First-principles data

r²SCAN run on RaPd2Bi2 (space group P4/nmm) finished: enthalpy of formation = -0.6 eV atom⁻¹
a search for surface states (r2SCAN+rVV10) run on Pb3Ti2O7 (space group Imm2), face: (0 1 0) finished: calculated total extent of surface states into the band gap = 0.00 eV, calculated energy by which filled surface states extend into the bandgap = 0.00 eV, calculated energy depth to which empty surface states extend into the bandgap = 0.00 eV